- interstitial carbon near the interfaces of SiO$_{2}$ with the two polar faces of 4H-SiC (model 3), 1.9 Å into 4H-SiC from interface 1, Si face (0001) of 4H-SiC against SiO$_{2}$, bonded to 1 C + 2 Si at charge +2 and to 4 Si at charge -2: HSE06 hybrid DFT (remark: one site in one model; its depth differs with its charge; this method missed its lab check) isotropic C$\bar{1}$3 hyperfine coupling of the atom with the most spin at charge state +1 43.1 MHz